Computed values

Formula & Symmetry & Case & Functional & Result & observed \\
\hline
Fe$_{7}$Ti$_{5}$O$_{18}$ (iron titanium oxide) & P1 & - & r2SCAN+U+rVV10, with HSE06's ε∞ & highest vibration at Γ, with the longitudinal shift 757 cm⁻¹ & - \\
Ti$_{3}$Co$_{5}$ intermetallic & Im$\bar{3}$m & - & r2SCAN & largest atomic moment 1.90 μB; magnetisation 0.57 T; size of the spin polarisation at Fermi level 63 %; lead of parallel spins over the best other order 27 meV per magnetic atom & - \\
CaGe$_{2}$O$_{5}$ & P$\bar{1}$ & - & r2SCAN+rVV10 & bulk modulus 143 GPa & - \\
La$_{3}$YO$_{6}$ (lanthanum yttrium oxide) & R$\bar{3}$ & - & PBE0 & static dielectric constant 15.4 & - \\
chalcopyrite AgInSe2 & I-42d & temperature: 300 & HSE06 & lattice thermal conductivity in its best direction at 300 K by the Boltzmann equation in HSE06 1.55 W/(m K); mean lattice thermal conductivity with one isotope of each element at 300 K by the Boltzmann equation in HSE06 1.52 W/(m K); share of the heat-carrying phonons' scattering that is by four-phonon collisions at 300 K by the Boltzmann equation in HSE06 32.8 %; free path beyond which half of the heat is carried at 300 K by the Boltzmann equation in HSE06 82.0 nm; lattice thermal conductivity along a at 300 K by the Boltzmann equation in HSE06 1.49 W/(m K); lattice thermal conductivity along b at 300 K by the Boltzmann equation in HSE06 1.49 W/(m K) & thermal conductivity = 3 W/(m K) (298 K) \\
ErMn$_{3}$Fe$_{3}$Sn$_{6}$ intermetallic & P6mm & - & r2SCAN & bulk modulus 71 GPa & - \\
Zn$_{2}$SnS$_{4}$ (zinc tin sulfide) & I$\bar{4}$ & - & r2SCANh & electronic permittivity 5.38; lowest optical vibration at Γ 96 cm⁻¹; highest vibration at Γ, with the longitudinal shift 383 cm⁻¹ & - \\
Au$_{2}$GeO$_{3}$ & P2$_{1}$2$_{1}$2$_{1}$ & carriers: electrons & HSE06 with spin-orbit coupling where it matters, at 300 K & density-of-states mass of the electrons in HSE06 2.48 mₑ & - \\
Zr$_{3}$RuO (zirconium ruthenium oxide) & Pnma & - & r2SCAN & magnetic moment 0.00 μB per atom & - \\
Ti7Ni6 & R-3m & - & r2SCAN & shear modulus 79 GPa; Young's modulus 204 GPa & - \\
Mg2Pd6P & Immm & (110) surface & r2SCAN & surface energy 1.36 J/m² & - \\
Re$_{2}$C (rhenium carbide) & P6$_{3}$/mmc & - & rev-vdW-DF2 & volume 11.6 Å³ per atom & - \\
CuCo4InSe8 & F-43m & - & r2SCAN & magnetic moment 0.00 μB per atom & - \\
LiMnVO$_{4}$ (lithium manganese vanadium oxide) & Cmcm & - & HSE06 & free path beyond which half of the heat is carried at 300 K by the Boltzmann equation in HSE06 17.5 nm; share of the heat-carrying phonons' scattering that is by four-phonon collisions at 300 K by the Boltzmann equation in HSE06 7.2 %; share of the lattice thermal conductivity in HSE06 at 300 K that is left in grains of 50 nm 67.9 % & - \\
clinopyroxene CaZnGe$_{2}$O$_{6}$ & - & - & r2SCAN & theoretical band gap 3.29 eV & - \\
ZnAl$_{2}$O$_{4}$ (zinc aluminum oxide) & R$\bar{3}$ & (02$\bar{2}$1)-oriented surface & r2SCAN & surface energy 1.56 J/m² & - \\